DFT results

* TaMoSe4 (P-6m2): rev-vdW-DF2 N(E) within ~0.2 eV of EF 0.439 states/eV per atom